First-principles data

- diamond cubic Si (space group Fd-3m), interstitial Nb, charge +2, spin 3/2, about Td symmetry, nucleus: Si with 4 Si at 2.35 to 2.36 Å, 5.96 Å from the atom with the most spin, mean of 12 alike: DD-PBE0 on HSE06 geometries (remark: sensitive to the k-mesh; the isotropic part lacks core polarization) isotropic ²⁹Si hyperfine coupling a -1.96 MHz, axial ²⁹Si hyperfine coupling b (A∥ = a + 2b) -0.40 MHz